First-principles data

1. CuPt2Co2 [Imm2], (110) face, 8.5 Å film: HSE06 (remark: doubtful: the run may have ended in a false, metastable or unconverged electronic or spin state) electronic DOS in a window of about ±0.2 eV centered on the Fermi energy 0.307 states/eV per atom, spin polarisation of the electronic states near the Fermi level -8.69 %, largest atomic spin magnetic moment 2.353 μB
2. GaAl3Ru4Mn4Nb4 [P-43m]: r²SCAN net spin moment 0.25 μB/atom
3. Sc3HfC2Sb2 [P3m1], (11-20) surface, 8.4 Å film: r2SCAN+SOC (remark: doubtful: it includes the strain energy of another functional's geometry) surface formation energy 1.51 J/m^2
4. GaBiO4 [Cmmm]: r²SCAN lattice parameter along the a axis 6.566 Å, cell length b 6.697 Å, cell length c 3.227 Å
5. AgAlO2 [I-42d], (110) surface, 10.5 Å film: BLYP EA 4.56 eV
6. InAgSr3 [Cmcm], (001) face, 8.5 Å film: PBEsol electronic DOS in a window of about ±0.2 eV centered on the Fermi energy 0.885 states/eV per atom
7. YZn2Ga, (10-10) film, about 7 Å thick (on the ordered crystal's own axes), with La for the outermost Y: PBEsol ⟨dNN⟩ 2.691 Å, vertical distance between the top and bottom atoms 6.131 Å, substituent–host nearest-neighbor distance in the film 2.958 Å
8. Al2In2N3P [Pm], neutral In-on-Al antisite (In_Al) (site 2 of 4), 32-atom cell, from the pure elements: r2SCAN+SOC (remark: doubtful: it includes the strain energy of another functional's geometry) formation enthalpy 2.79 eV